Simulation summary

With r²SCAN, we obtain for MnTaO4 (No. 14) a max. atomic moment of 3.18 μB, a magnetization of 0.00 T and an energetic preference for ferromagnetism over the lowest-lying alternative ordering of -30 meV per magnetic atom.
Calculations on Ca5VO6 (No. 12) with r²SCAN yield a lowest optical phonon frequency ω_opt(Γ) of 188 cm-1.
Calculations on MgNi4O8 (R-3m) with r2SCAN+U yield a thermal-conductivity-weighted median phonon mean free path Λ50 at 300 K (Boltzmann transport, r2SCAN with Hubbard U) of 76.6 nm and a r2SCAN+U BTE 4ph share of heat-carrying phonon scattering at T = 300 K of 2.8 %.
Calculations on AgZn2AlTe4 (No. 121) with phonons at Γ and the response to a field (r2SCAN) yield an εs (AMSET input) of 10.2 and an effective polar phonon energy of 25 meV.
With r²SCAN, we obtain for Co3H (No. 194) a magnetic moment of 1.26 μB per atom.
Calculations on CuHgInTe3(111) surface (No. 8) with r2SCAN+rVV10 yield a surface formation energy of 0.45 J/m².
Calculations on hafnium carbodiimide (No. 60) with Slack's formula on r2SCAN's elastic constants yield a phonon thermal conductivity at T = 300 K (Slack model) of 0.523 W/mK.
With r2SCAN+rVV10, we obtain for NdBrF2(001) surface (No. 11) a surface formation energy of 0.38 J/m².
With r2SCAN+rVV10, we obtain for Magnéli phase V5O9 (P-1) a shear modulus μ of 98 GPa and a Young modulus of 255 GPa.
With r2SCAN+U+rVV10, we obtain for AlVSe2O8 (No. 14) (temperature: 300) a lattice thermal conductivity along the c axis at 300 K (BTE, r2SCAN+U) of 3.27 W/mK.
Calculations on Zn2TeS (I-42d) (temperature: 600, bands: hse06, carriers: holes, doping: 19) with derived from AMSET without the carriers' screening of phonons (r2SCAN's bands fitted to HSE06's, with spin-orbit coupling), and from the phonons' Boltzmann equation (r2SCAN) yield a peak p-type ZT at 600 K with the lattice thermal conductivity scaled from 300 K of 0.081.
Calculations on SmPdCd (No. 189) with r²SCAN yield an average volume per atom of 22.2 Å³/atom.
With r²SCAN, we obtain for Sc2InO (Cmcm) a theoretical density of 5.24 g/cc, an energy above the lowest-energy combination of other phases of 31 meV per atom, an E_coh of 5.21 eV per atom and a Fermi-level density of states of 0.41 per eV per atom.
With r2SCAN+U with independent particles and r2SCAN+U's gap, at long wavelengths, we obtain for zircon-type gadolinium orthovanadate a long-wavelength birefringence in the independent-particle approximation of 0.184 and a long-wavelength refractive index (IPA) of 2.16.
Calculations on M-yttrium orthoniobate with Boltzmann equation in the hybrid HSE06 yield a ratio of coherences' conductivity κC to total lattice thermal conductivity at 300 K (Boltzmann equation, HSE06) of 10.00 %, a κ_lat anisotropy (most conductive over least conductive direction) at T = 300 K in HSE06 of 1.42, a HSE06 lattice thermal conductivity along the least conductive direction at 300 K of 3.78 W/mK, a mean relative phonon linewidth at 300 K (HSE06) of 2.5 % and a direction-averaged lattice thermal conductivity κ_lat at 300 K from the HSE06 phonon BTE of 4.79 W/mK.
With HSE06+D3, we obtain for cinnabar-type HgSe (P3221) a theoretical minimum direct band gap of 1.35 eV, a theoretical density of 9.29 g/cc and an energy above the lowest-energy combination of other phases of -163 meV per atom. Experiment gives HgSe (F-43m) a band gap of 0.0 eV (zero-gap material). Experiment gives HgSe (tiemannite, F-43m) a density of 8.239 g/cm³ (X-ray).